Computed values

At the PBE level, zinc substituting for aluminum (Zn_Al) in AlGa2InO6 [No. 146] (1 in 4) shows a total spin magnetic moment of the cell of 0.998 μB and a maximum site-projected spin moment of 0.087 μB. According to PBEsol+U, gallium substituting for silicon (Ga_Si) in orthorhombic ZnSiN2 [No. 33] (25% Ga) (remark: doubtful: the moment doesn't fit the electron count, so bands are partly filled on this k-mesh) has a total spin magnetic moment of the cell of 0.807 μB and a maximum site-projected spin moment of 0.118 μB. According to PBEsol, germanium substituting for aluminum (Ge_Al) (next to 1 As and 3 P) in Al2PAs [No. 160] (under -1.2% of biaxial strain in the (0001) plane ({111} on the underlying cubic axes), 1 in 14) (remark: doubtful) has a total spin magnetic moment of the cell of 0.393 μB and a maximum site-projected spin moment of 0.050 μB. According to PBE, a neutral vacancy on the nitrogen sublattice (V_N) (site 1 of 8) in SnGeSi4N8 [No. 6] (28-atom cell) has a total spin magnetic moment of the cell of 0.993 μB and a maximum site-projected spin moment of 0.177 μB. According to PBE, Ga substituting for Si (site 1 of 4) in SiO2 [P1] (1 in 8) has a total spin magnetic moment of the cell of 1 μB and a maximum site-projected spin moment of 0.270 μB. According to PBEsol, a neutral vacancy on the carbon sublattice (V_C) (next to 3 Si and 1 Ti) in TiSiC2 [No. 156] (under -1.5% of biaxial strain in the (0001) plane (on the ordered crystal's own axes), 32-atom cell) (remark: doubtful: the moment doesn't fit the electron count, so bands are partly filled on this k-mesh) has a total spin magnetic moment of the cell of 0.622 μB and a maximum site-projected spin moment of 0.109 μB. According to PBE, S substituting for F in LiF2H [R-3m] (1 in 16) has a total spin magnetic moment of the cell of 1 μB. At the PBE level, a neutral vacancy on the zirconium sublattice (V_Zr) (site 1 of 2) in Zr3HfO8 [No. 25] (24-atom cell) shows a total spin magnetic moment of the cell of 3.999 μB and a maximum site-projected spin moment of 0.581 μB. According to PBE, a neutral vacancy on the magnesium sublattice (V_Mg) (site 1 of 2) in SnMg2GeO6 [No. 146] (40-atom cell) has a total spin magnetic moment of the cell of 2 μB and a maximum site-projected spin moment of 0.312 μB. At the AM05 level, carbon substituting for nitrogen (C_N) (site 1 of 2) in β-Si3N4 [No. 176] (1 in 16) (remark: doubtful) shows a total spin magnetic moment of the cell of 0.500 μB and a maximum site-projected spin moment of 0.174 μB. At the r2SCAN level, a neutral I vacancy in CsTlClI [P4mm] (32-atom cell) (remark: doubtful) shows a total spin magnetic moment of the cell of 0.500 μB and a maximum site-projected spin moment of 0.022 μB. According to rVV10, a neutral Y interstitial in YAlO3 [R32] (40-atom cell) has a total spin magnetic moment of the cell of 1 μB and a maximum site-projected spin moment of 0.350 μB. According to LDA, a neutral As vacancy in NaMnAs [P4/nmm] (24-atom cell) (remark: doubtful) has a total spin magnetic moment of the cell of 0.006 μB and a maximum site-projected spin moment of 3.936 μB. At the PBEsol level, a neutral vacancy on the silicon sublattice (V_Si) (site 2 of 2) in GeSi3O8 [No. 81] (24-atom cell) shows a total spin magnetic moment of the cell of 4.001 μB and a maximum site-projected spin moment of 0.697 μB. At the PBE+D3(BJ) level, a neutral Ba vacancy in cubic BaCl2 [Fm-3m] (24-atom cell) shows a total spin magnetic moment of the cell of 1.999 μB and a maximum site-projected spin moment of 0.212 μB. According to LDA, a neutral vacancy on the aluminum sublattice (V_Al) in AlInScN3 [No. 156] (24-atom cell) (remark: doubtful: the moment doesn't fit the electron count, so bands are partly filled on this k-mesh) has a total spin magnetic moment of the cell of 1.228 μB and a maximum site-projected spin moment of 0.268 μB.